Simulation summary

crystal	theory	shortest distance across [Å]	interface dipole [eV]
Ag3Sn(001) (Pmmn)/RbHoSe2(10-14) (R-3m)	r2SCAN+rVV10	2.72	1.20
Fm-3m NiSi2(111) on Pmn21 AgCd2GaS4(100)	r2SCAN+rVV10	2.19	0.16
LaMg3(110) (Fm-3m)/B6P(10-11) (R-3m)	r2SCAN+rVV10	2.24	-1.84
P63/mmc Cr2AlC(0001) on P4/nmm BiOF(001)	r2SCAN+rVV10	1.74	0.96